HfSiO₄ covered by Bi₃Ir by r2SCAN meta-GGA (remark: a learned potential made the glass; this method failed a lab check: effective work function on HfO₂) -> metal gate effective work function 4.33 eV
ZrO₂ covered by TaY by r2SCAN meta-GGA (remark: a learned potential made the glass; this method failed a lab check: effective work function on HfO₂) -> metal gate effective work function 3.52 eV